Calculated properties

When germanium replacing platinum in moncheite (platinum ditelluride) (1 out of 9) is calculated with rev-vdW-DF2, the DOS within ~0.4 eV of EF is 0.364 states/eV per atom.
We ran HISS on neutral antisite aluminum on the gold sublattice (12-fold site) in Au7Al3 (P6_3mc) (supercell of 40 atoms) and found that its DOS within ~0.4 eV of EF is 0.242 states/eV per atom.
We ran HSE on neutral antisite niobium on the tungsten sublattice in TiW2NbSe8 (P-6m2) (supercell of 36 atoms) and found that its DOS within ~0.4 eV of EF is 0.297 states/eV per atom.
We ran DFT-LDA on SbSe (Cm) and found that its DOS within ~0.4 eV of EF is 0.182 states/eV per atom.